Relaxed structures from a DFT study of Cu on In's site at the In core of the Lomer edge dislocation in InP (F-43m)

They can include metastable forms and reference structures, such as a clean host or a free molecule. Learned potentials proposed many of the starting structures, and made any amorphous part.

The defect in the dipole's cell (CuIn279P280, charge -2), relaxed in r2SCAN:
560
Lattice="20.6708 -20.9767 -2.0937 20.6722 20.9767 2.0832 0 0 16.707" pbc="T T T"
In 20.724 -18.759 -0.006
P 22.881 -17.263 -0.008
P 18.739 -17.211 -0.006
In 21.272 -12.776 -0.007
In 25.413 -12.81 -0.017
In 17.212 -12.646 -0.005
In 13.133 -12.445 -0.004
P 27.573 -11.365 -0.013
P 23.355 -11.267 -0.007
P 19.288 -11.204 -0.005
P 11.022 -11.095 -0.003
P 15.234 -11.099 -0.004
In 8.949 -6.912 -0.002
In 13.095 -6.911 -0.004
In 17.188 -6.826 -0.004
In 21.197 -6.737 -0.006
In 25.354 -6.74 -0.007
In 29.581 -6.667 -0.01
In 33.806 -6.667 -0.011
P 11.022 -5.536 -0.003
P 6.933 -5.429 -0.002
P 15.111 -5.429 -0.003
P 19.124 -5.222 -0.005
P 23.235 -5.222 -0.006
P 27.414 -5.178 -0.007
P 35.973 -5.178 -0.009
P 31.694 -5.066 -0.008
In 9.651 -1.201 -0.003
In 12.393 -1.202 -0.002
In 1.592 -0.755 0
In 5.763 -0.815 -0.001
In 16.28 -0.815 -0.005
In 20.452 -0.755 -0.005
In 24.673 -0.732 -0.006
In 38.715 -0.732 -0.01
In 28.961 -0.649 -0.008
In 34.427 -0.649 -0.009
P 11.021 3.358 1.895
In 8.957 7.935 2.005
In 13.087 7.935 2.004
P 20.239 -20.207 2.082
In 23.14 -15.785 2.079
In 19.011 -15.743 2.082
P 21.118 -14.253 2.082
P 25.292 -14.318 2.077
P 17.121 -14.082 2.084
In 19.299 -9.754 2.083
In 23.368 -9.763 2.079
In 27.554 -9.817 2.069
In 11.022 -9.687 2.085
In 15.22 -9.691 2.084
P 8.92 -8.323 2.086
P 13.123 -8.323 2.084
P 17.274 -8.253 2.084
P 25.456 -8.26 2.08
P 21.317 -8.219 2.082
P 29.625 -8.216 2.079
In 11.022 -4.121 2.083
In 7.066 -4.004 2.085
In 14.978 -4.004 2.084
In 18.884 -3.752 2.082
In 23.005 -3.735 2.082
In 27.257 -3.666 2.081
In 36.131 -3.666 2.079
In 31.694 -3.518 2.079
P 9.076 -2.571 2.082
P 12.968 -2.572 2.083
P 5.262 -2.264 2.083
P 16.782 -2.264 2.079
P 20.874 -2.214 2.082
P 25.041 -2.205 2.082
P 38.346 -2.205 2.078
P 29.361 -2.117 2.081
P 34.026 -2.117 2.079
In 8.628 2.066 2.068
In 13.415 2.067 2.065
In 4.26 2.199 2.083
In 17.784 2.199 2.078
In 21.992 2.218 2.082
In 26.094 2.252 2.082
In 37.294 2.252 2.078
In 29.916 2.758 2.08
In 33.472 2.758 2.08
P 6.501 3.607 2.07
P 15.543 3.608 2.067
P 19.835 3.714 2.081
P 23.977 3.765 2.082
P 27.807 4.07 2.081
P 35.58 4.07 2.079
P 31.694 4.471 2.08
In 17.303 8.166 2.074
In 21.445 8.2 2.081
In 25.504 8.33 2.081
In 29.584 8.531 2.08
P 11.022 9.58 2.079
P 15.143 9.612 2.078
P 19.361 9.709 2.083
P 23.428 9.772 2.082
P 27.482 9.878 2.081
In 17.363 14.236 2.084
In 21.519 14.239 2.083
In 25.529 14.15 2.081
P 19.481 15.755 2.084
P 23.592 15.755 2.083
P 7.948 0.64 4.145
P 14.095 0.64 4.142
In 11.021 4.758 4.088
In 20.715 -18.761 4.171
P 22.868 -17.26 4.17
P 18.734 -17.211 4.171
In 21.27 -12.776 4.17
In 25.406 -12.813 4.165
In 17.212 -12.646 4.172
In 13.132 -12.445 4.173
P 27.56 -11.355 4.168
P 23.353 -11.266 4.17
P 19.287 -11.203 4.172
P 11.022 -11.094 4.174
P 15.234 -11.098 4.173
In 8.949 -6.912 4.174
In 13.095 -6.911 4.172
In 17.188 -6.827 4.172
In 21.198 -6.738 4.17
In 25.356 -6.741 4.168
In 29.582 -6.666 4.166
In 33.805 -6.666 4.165
P 11.022 -5.535 4.171
P 6.932 -5.429 4.173
P 15.112 -5.43 4.172
P 19.125 -5.222 4.169
P 23.236 -5.223 4.17
P 27.415 -5.178 4.169
P 35.972 -5.179 4.167
P 31.694 -5.066 4.168
In 9.652 -1.21 4.17
In 12.393 -1.21 4.171
In 1.587 -0.757 4.175
In 5.752 -0.827 4.171
In 16.292 -0.826 4.167
In 20.457 -0.757 4.17
In 24.675 -0.733 4.17
In 38.712 -0.733 4.166
In 28.962 -0.649 4.169
In 34.426 -0.649 4.168
P 3.766 0.744 4.169
P 18.277 0.745 4.164
P 22.476 0.77 4.169
P 26.695 0.828 4.17
P 36.693 0.829 4.166
P 30.577 1.375 4.169
P 32.811 1.375 4.168
In 6.677 5.093 4.158
In 15.367 5.093 4.154
In 19.576 5.191 4.167
In 23.705 5.233 4.17
In 27.694 5.507 4.169
In 35.694 5.508 4.168
In 31.694 5.828 4.168
P 8.931 6.436 4.159
P 13.114 6.435 4.157
P 17.423 6.658 4.167
P 21.598 6.723 4.17
P 25.594 6.894 4.17
P 29.588 7.136 4.169
P 33.8 7.136 4.168
In 11.023 11.138 4.155
In 15.163 11.159 4.16
In 19.348 11.213 4.169
In 23.417 11.223 4.169
In 27.496 11.285 4.169
P 17.26 12.716 4.171
P 25.442 12.724 4.169
P 13.091 12.76 4.171
P 21.399 12.757 4.171
In 19.711 17.242 4.171
In 23.832 17.224 4.17
P 21.843 18.763 4.17
In 13.522 1.999 6.249
P 11.022 3.208 6.245
In 8.949 7.984 6.246
In 13.096 7.984 6.244
P 20.236 -20.207 6.26
In 23.135 -15.787 6.259
In 19.01 -15.743 6.26
P 21.117 -14.252 6.26
P 25.288 -14.317 6.259
P 17.121 -14.082 6.261
In 19.299 -9.754 6.26
In 23.367 -9.764 6.259
In 27.551 -9.812 6.258
In 11.022 -9.686 6.262
In 15.22 -9.69 6.261
P 8.92 -8.321 6.263
P 13.123 -8.321 6.261
P 17.274 -8.252 6.261
P 25.455 -8.258 6.258
P 21.317 -8.219 6.259
P 29.624 -8.214 6.258
In 11.022 -4.122 6.259
In 7.065 -4.008 6.262
In 14.98 -4.008 6.261
In 18.889 -3.757 6.258
In 23.008 -3.737 6.259
In 27.258 -3.667 6.258
In 36.13 -3.667 6.256
In 31.694 -3.518 6.257
P 9.074 -2.573 6.258
P 12.97 -2.574 6.258
P 5.258 -2.27 6.259
P 16.785 -2.269 6.255
P 20.876 -2.216 6.258
P 25.043 -2.206 6.258
P 38.344 -2.206 6.255
P 29.362 -2.117 6.257
P 34.026 -2.117 6.256
In 8.522 1.999 6.252
In 4.229 2.183 6.262
In 17.815 2.184 6.257
In 22.001 2.215 6.258
In 26.098 2.251 6.258
In 37.29 2.251 6.255
In 29.917 2.758 6.257
In 33.471 2.758 6.257
P 6.469 3.608 6.259
P 15.575 3.608 6.256
P 19.847 3.716 6.258
P 23.981 3.766 6.259
P 27.809 4.07 6.258
P 35.579 4.071 6.256
P 31.694 4.472 6.257
In 17.31 8.163 6.256
In 21.447 8.2 6.258
In 25.504 8.331 6.258
In 29.584 8.531 6.257
P 11.023 9.596 6.259
P 15.155 9.622 6.259
P 19.363 9.71 6.259
P 23.429 9.773 6.258
P 27.482 9.878 6.258
In 25.528 14.15 6.257
In 17.361 14.235 6.259
In 21.518 14.238 6.259
P 19.48 15.753 6.259
P 23.591 15.754 6.257
In 20.715 -18.762 8.349
P 22.869 -17.26 8.349
P 18.734 -17.211 8.349
In 21.27 -12.776 8.349
In 17.212 -12.646 8.35
P 27.561 -11.355 8.349
P 23.353 -11.265 8.348
P 19.287 -11.203 8.349
P 15.234 -11.098 8.35
In 13.093 -6.91 8.35
In 17.189 -6.828 8.35
In 21.199 -6.738 8.348
In 25.356 -6.741 8.349
In 29.582 -6.666 8.349
In 33.805 -6.666 8.348
P 19.125 -5.223 8.348
P 23.237 -5.223 8.348
P 27.416 -5.178 8.347
P 35.972 -5.179 8.345
P 31.694 -5.066 8.346
In 16.309 -0.841 8.349
In 20.464 -0.762 8.348
In 24.678 -0.734 8.347
In 38.71 -0.734 8.343
In 28.963 -0.65 8.346
In 34.425 -0.65 8.345
P 14.107 0.62 8.349
P 18.285 0.74 8.348
P 22.479 0.769 8.347
P 26.696 0.828 8.347
P 36.692 0.829 8.344
P 30.577 1.375 8.345
P 32.811 1.375 8.345
In 15.379 5.092 8.349
In 19.581 5.189 8.348
In 23.706 5.233 8.348
In 27.694 5.507 8.346
In 35.694 5.508 8.345
In 31.694 5.828 8.345
P 17.428 6.66 8.349
P 21.599 6.724 8.348
P 25.595 6.895 8.347
P 29.588 7.136 8.346
P 33.8 7.136 8.345
In 15.165 11.165 8.35
In 19.349 11.212 8.349
In 23.417 11.223 8.347
In 27.496 11.286 8.347
P 17.262 12.718 8.349
P 25.442 12.724 8.346
P 21.399 12.758 8.348
In 19.709 17.24 8.348
In 23.827 17.22 8.346
P 21.84 18.761 8.346
In 25.406 -12.813 8.352
In 13.132 -12.445 8.35
P 11.022 -11.094 8.351
In 8.95 -6.911 8.351
P 11.022 -5.532 8.351
P 6.932 -5.43 8.351
P 15.112 -5.43 8.35
In 9.652 -1.222 8.351
In 12.393 -1.223 8.351
In 1.58 -0.762 8.353
In 5.735 -0.841 8.352
P 7.937 0.62 8.352
P 3.759 0.74 8.353
In 11.022 4.781 8.351
In 6.666 5.092 8.352
P 8.925 6.438 8.352
P 13.119 6.437 8.351
In 11.023 11.148 8.351
P 13.093 12.763 8.35
P 20.24 -20.207 10.438
In 23.14 -15.785 10.44
In 19.011 -15.743 10.438
P 21.119 -14.253 10.437
P 25.293 -14.318 10.44
P 17.122 -14.082 10.438
In 19.299 -9.754 10.438
In 23.368 -9.763 10.438
In 27.554 -9.818 10.448
In 11.022 -9.686 10.439
In 15.22 -9.69 10.438
P 8.921 -8.321 10.44
P 13.123 -8.321 10.438
P 17.274 -8.253 10.438
P 25.457 -8.26 10.437
P 21.317 -8.219 10.437
P 29.625 -8.216 10.437
In 11.022 -4.122 10.442
In 7.065 -4.008 10.44
In 14.98 -4.008 10.439
In 18.889 -3.757 10.438
In 23.007 -3.736 10.436
In 27.258 -3.667 10.435
In 36.13 -3.667 10.434
In 31.694 -3.518 10.435
P 9.074 -2.573 10.443
P 12.97 -2.574 10.443
P 5.259 -2.269 10.446
P 16.785 -2.269 10.443
P 20.876 -2.215 10.438
P 25.043 -2.206 10.436
P 38.345 -2.206 10.432
P 29.362 -2.117 10.435
P 34.026 -2.117 10.433
In 13.522 1.999 10.45
In 4.23 2.183 10.445
In 17.815 2.184 10.44
In 22.001 2.215 10.437
In 26.098 2.251 10.436
In 37.291 2.251 10.432
In 29.917 2.758 10.434
In 33.471 2.758 10.434
P 6.47 3.608 10.446
P 15.575 3.608 10.443
P 19.847 3.716 10.438
P 23.981 3.766 10.436
P 27.809 4.07 10.434
P 35.579 4.07 10.433
P 31.694 4.472 10.434
In 17.31 8.163 10.442
In 21.447 8.201 10.438
In 25.504 8.331 10.435
In 29.584 8.532 10.434
P 11.023 9.596 10.443
P 15.156 9.622 10.44
P 19.363 9.711 10.438
P 23.429 9.774 10.436
P 27.482 9.879 10.435
In 25.528 14.149 10.435
In 17.361 14.235 10.439
In 21.517 14.238 10.437
P 19.48 15.753 10.437
P 23.591 15.754 10.436
In 8.522 1.999 10.453
P 11.022 3.208 10.458
In 8.95 7.984 10.458
In 13.096 7.984 10.457
In 20.724 -18.759 12.526
P 22.881 -17.263 12.527
P 18.739 -17.212 12.526
In 21.272 -12.776 12.527
In 25.414 -12.81 12.534
In 17.212 -12.646 12.526
In 13.133 -12.445 12.527
P 27.573 -11.365 12.53
P 23.355 -11.267 12.525
P 19.288 -11.204 12.526
P 11.022 -11.095 12.527
P 15.234 -11.098 12.526
In 8.949 -6.911 12.529
In 13.094 -6.911 12.527
In 17.188 -6.827 12.527
In 21.198 -6.738 12.526
In 25.354 -6.74 12.524
In 29.581 -6.667 12.526
In 33.806 -6.667 12.525
P 11.022 -5.535 12.53
P 6.932 -5.429 12.529
P 15.112 -5.429 12.528
P 19.124 -5.222 12.527
P 23.235 -5.222 12.525
P 27.415 -5.178 12.523
P 35.973 -5.178 12.522
P 31.694 -5.066 12.523
In 9.652 -1.21 12.531
In 12.393 -1.211 12.531
In 1.588 -0.757 12.532
In 5.752 -0.826 12.534
In 16.292 -0.826 12.531
In 20.457 -0.757 12.527
In 24.675 -0.733 12.524
In 38.713 -0.733 12.521
In 28.962 -0.649 12.523
In 34.426 -0.649 12.522
P 3.767 0.744 12.537
P 18.278 0.745 12.532
P 22.476 0.77 12.526
P 26.695 0.828 12.524
P 36.693 0.829 12.521
P 30.577 1.375 12.522
P 32.811 1.375 12.522
In 6.678 5.093 12.547
In 15.368 5.093 12.544
In 19.576 5.191 12.529
In 23.705 5.233 12.525
In 27.694 5.507 12.523
In 35.694 5.507 12.522
In 31.694 5.828 12.522
P 8.931 6.435 12.545
P 13.114 6.435 12.543
P 17.423 6.658 12.531
P 21.598 6.723 12.526
P 25.594 6.894 12.524
P 29.588 7.136 12.523
P 33.8 7.136 12.521
In 11.023 11.137 12.547
In 15.163 11.159 12.539
In 19.348 11.213 12.528
In 23.417 11.223 12.525
In 27.496 11.286 12.523
P 17.26 12.717 12.527
P 25.442 12.724 12.524
P 13.091 12.76 12.529
P 21.399 12.758 12.525
In 19.709 17.241 12.526
In 23.828 17.22 12.526
P 21.84 18.762 12.527
P 7.948 0.64 12.56
P 14.095 0.64 12.557
In 11.023 4.758 12.615
P 20.242 -20.206 14.614
In 23.156 -15.782 14.613
In 19.016 -15.743 14.613
P 21.126 -14.256 14.613
P 25.315 -14.328 14.612
P 17.124 -14.083 14.614
In 19.299 -9.754 14.614
In 23.367 -9.763 14.613
In 27.548 -9.817 14.612
In 11.022 -9.687 14.616
In 15.22 -9.691 14.615
P 8.92 -8.323 14.616
P 13.123 -8.322 14.615
P 17.274 -8.253 14.615
P 25.454 -8.257 14.612
P 21.316 -8.219 14.614
P 29.624 -8.217 14.611
In 11.022 -4.12 14.618
In 7.066 -4.004 14.617
In 14.978 -4.004 14.616
In 18.884 -3.752 14.615
In 23.005 -3.735 14.613
In 27.256 -3.666 14.612
In 36.131 -3.666 14.61
In 31.694 -3.518 14.611
P 9.076 -2.571 14.619
P 12.968 -2.572 14.619
P 5.262 -2.264 14.622
P 16.782 -2.264 14.619
P 20.874 -2.214 14.615
P 25.041 -2.205 14.613
P 38.346 -2.205 14.609
P 29.361 -2.117 14.611
P 34.027 -2.117 14.61
In 8.63 2.067 14.637
In 13.416 2.067 14.633
In 4.261 2.199 14.623
In 17.785 2.199 14.618
In 21.992 2.218 14.614
In 26.095 2.252 14.612
In 37.294 2.252 14.609
In 29.916 2.758 14.611
In 33.472 2.758 14.61
P 6.502 3.608 14.635
P 15.544 3.607 14.632
P 19.835 3.714 14.616
P 23.977 3.765 14.613
P 27.807 4.07 14.611
P 35.58 4.07 14.61
P 31.694 4.471 14.61
In 17.303 8.166 14.624
In 21.445 8.2 14.615
In 25.504 8.33 14.612
In 29.584 8.531 14.611
P 11.023 9.579 14.624
P 15.143 9.612 14.621
P 19.362 9.709 14.615
P 23.428 9.773 14.613
P 27.482 9.878 14.611
In 25.528 14.15 14.612
In 17.362 14.236 14.615
In 21.518 14.239 14.614
P 19.481 15.754 14.614
P 23.592 15.754 14.615
In 8.959 7.934 14.699
In 13.088 7.934 14.698
P 11.023 3.358 14.809
P 3.77 0.747 16.707
P 7.954 0.652 16.706
P 14.089 0.652 16.703
P 18.273 0.747 16.702
P 22.473 0.77 16.701
P 26.693 0.828 16.701
P 36.695 0.829 16.697
P 30.577 1.375 16.699
P 32.811 1.375 16.699
Cu 11.023 4.816 16.708
In 6.766 5.141 16.706
In 15.28 5.142 16.702
In 19.56 5.195 16.702
In 23.7 5.234 16.701
In 27.692 5.507 16.7
In 35.696 5.507 16.698
In 31.694 5.827 16.699
P 9.097 6.309 16.706
P 12.948 6.309 16.704
P 17.401 6.648 16.702
P 21.59 6.72 16.701
P 25.592 6.893 16.7
P 29.587 7.135 16.699
P 33.801 7.135 16.698
In 11.023 11.135 16.704
In 15.168 11.16 16.703
In 19.349 11.213 16.702
In 23.418 11.223 16.701
In 27.496 11.285 16.7
P 17.263 12.719 16.703
P 25.442 12.724 16.7
P 13.093 12.76 16.704
P 21.4 12.758 16.702
In 19.711 17.242 16.703
In 23.832 17.224 16.703
P 21.843 18.763 16.703
